Computed values

crystal & space group & case & functional & remark & result \\
\hline
trigonal AgIr$_{3}$Ni$_{2}$ & P3m1, #156 & with the lattice vectors of RuIr$_{3}$Ni$_{2}$ & PBE & - & density of states within about 0.2 eV of the Fermi energy 1.251 states/eV per atom; spin polarisation of the electronic states near the Fermi level 4.46 %; highest spin moment of any atom 0.509 μB \\
orthorhombic BaSi (barium monosilicide) & Cmcm, #63 & -1.5% (001) biaxial strain & PBEsol & doubtful & density of states within about 0.2 eV of the Fermi energy 0.303 states/eV per atom; avg. Fermi velocity v$_{F}$ 2.804 10⁵ m/s \\